DFT results

Compound  Space group  System  Method  Result
FeNi5  P-6m2  -  hybrid DFT (HSE06)  mean atomic volume 11.5 A^3/atom
ZrZn2Sb (zirconium zinc antimonide)  I-4m2  -  DFT-PBEsol  bulk modulus B_0 104 GPa
intermetallic Co3IrPt8  C2/m  -  MACE-MPA-0 (machine-learned potential)  polycrystalline transverse sound velocity 2.277 km s⁻¹; θ_D from the mean sound velocity 311.6 K
intermetallic Ca3ZnAl3Sn2  P-62m  -  HSEsol  theoretical bandgap energy 0.00 eV
CaMo2O4 (calcium molybdenum oxide)  I41/amd  -  DFT (r2SCAN)  lowest Γ-point phonon frequency excluding acoustic modes (imaginary reported as negative) -176.2 cm⁻¹
intermetallic SrLaAuIn  F-43m  -  r2SCAN+SOC  mean atomic volume 29.4 A^3/atom
In2GaAlN4  P-42m  -1% biaxial strain in the (001) plane  revTPSS  theoretical bandgap energy 0.67 eV
In2Ga5P3As4  R3m  -  DFT-PBEsol  density 4.995 g/cm3; average distance from each atom to its closest neighbor 2.437 Å; a-axis length 4.020 Å; unit-cell parameter c 69.20 Å; mean distance between the gallium site and the 4 closest atoms 2.438 Å